Pd2Si3 [P63/mmc] by PET-OMat-S (machine-learned potential) (remark: without LO-TO splitting) => maximum zone-center phonon frequency (no LO-TO splitting) 323 1/cm
MgMn4Sn [F-43m] by MACE-MPA-0 (machine-learned potential) => heat of formation 0.2 eV/atom
MoNbSi4C6 [P3m1] by LAK => magnetization M 0.1 μ_B/atom
InRh [P6_3/mmc], constrained to the PdIn lattice by rSCAN => N(E) within ~0.2 eV of E_F 0.943 states/eV per atom
CdSbCl [P2_1/m] by rVV10 => electron effective mass 0.16 m₀
Cu4Nb [I4/m] by GGA-PBEsol => volume 13 A^3/atom
Hf4PdGa [I422] by revTPSS => volume 19 A^3/atom
Rh3Zr2Mg [P4/mmm] by HSE (remark: doubtful: it includes the strain energy of another functional's geometry) => heat of formation -1.0 eV/atom
AlMo5 [Cmmm] by PET-OMat-S (machine-learned potential) => heat of formation 0.0 eV/atom
Mg4SrBa3 [Im-3m] by HSEsol => volume 40 A^3/atom
AlInAg2O2Se2 [P1] by GGA-PBEsol (remark: doubtful: it relaxed to a cell whose proportions differ from the given one's by over 8%; without LO-TO splitting) => maximum zone-center phonon frequency (no LO-TO splitting) 750 1/cm
SrLaPS [R3m] by TM => volume 27 A^3/atom
Mg2STe [P3m1], -2% uniaxial strain along [0001] by HSE => lowest optical-branch frequency at the BZ center (negative for an imaginary mode) 32.21 1/cm
PtCoW [Imm2], uniaxially strained by +1% along [010] by PET-OMat-S (machine-learned potential) (remark: without LO-TO splitting) => maximum zone-center phonon frequency (no LO-TO splitting) 209 1/cm
AlGa2InSb4 [I-4] by PET-MAD-S 1.6 (machine-learned potential) => stiffness matrix element C44 33.15 GPa, Poisson's ratio ν_H in the Hill approximation 0.271, Vickers hardness predicted by an empirical model 3.820 GPa, v_L (polycrystal) 3.924 km/s, shear sound speed (polycrystalline) 2.199 km/s, θ_D^el 233.3 K
BeSe [P4/nmm] by HSE06+D3(BJ) => calculated E_gap 3.5 eV [measured: BeSe (F-43m): band gap 4.2 eV]
C6N4 [P2_1/c], pressure: 2 GPa by r2SCAN+D3(BJ) (remark: without LO-TO splitting) => maximum zone-center phonon frequency (no LO-TO splitting) 2343 1/cm
dolomite-type MgSrC2O6 by GGA-PBEsol => electron effective mass 1.37 m₀
Al3In2Sb5 [Imm2] by r²SCAN => volume 32 A^3/atom
Pb5SrSe6 [C2/m] by DFT-LDA (remark: doubtful: it includes the strain energy of another functional's geometry) => heat of formation -0.8 eV/atom
Pd5NiV2 [I4/mmm] by r²SCAN (remark: doubtful) => heat of formation -0.2 eV/atom
In2Pd [I4/mcm], ε_biax = +1.6% in the (100) plane by MACE-MPA-0 (machine-learned potential) => strain energy 2.944 meV per atom, mean biaxial stress (tension positive) 1.382 GPa
SnZrHfSe6 [P312], -1.5% biaxial strain in (0001), no Poisson relaxation by r2SCAN+D3(BJ) (remark: without LO-TO splitting) => maximum zone-center phonon frequency (no LO-TO splitting) 250 1/cm
GaHg2AgSe4 [I-42m] by PET-OMat-S (machine-learned potential) => shear modulus (VRH average) 15.62 GPa, Young's modulus (Voigt–Reuss–Hill average) 42.00 GPa, stiffness matrix element C11 57.98 GPa, stiffness matrix element C12 39.35 GPa, stiffness matrix element C13 38.72 GPa, stiffness matrix element C33 54.62 GPa